First-principles data

- Pd2AgH2 [I4/mmm, tetragonal], element: H: PBEsol, harmonic root-mean-square displacement of H along one axis at 298 K by PBEsol 0.222 Å